DFT results

Crystal & Symmetry & System & Functional & Result & experimental value \\
\hline
anatase-type SnO₂ & I4₁/amd, #141 & - & GW (G0W0@PBEsol) & computed bandgap 3.15 eV & SnO2 (tetragonal, P42/mnm): band gap = 3.6 eV \\
SnSeTe & - & free-standing 2D crystal & PW91 & ΔEf 0.02 eV atom⁻¹ & - \\